PBE0-D3(BJ)//ωB97X-D3(BJ) run on reaction AsHBr(g) + e⁻ → AsH⁺(g) + Br(g) + 2e⁻ (remark: not checked against measurements) finished: thermochemical threshold energy at 0 K = 12.32 eV
B3LYP-D4/C-PCM run on transition state in the aqueous cleavage of the Ge-Ge bond of GeH(GeH3)(SiH3)-GeH3 (a cluster model of SiGe) by HF, 3 further explicit waters, etchant at 1 mol/L, direct path with no adduct; at this point: Ge-F forms, Ge-Ge breaks and 4 H transfers finished: Ge-Ge distance (bond to the leaving group) = 3.529 Å, magnitude of the imaginary frequency = 261 cm-1, Ge-F distance (forming bond) = 1.868 Å, angle between the forming bond and the bond to the leaving group = 176 degrees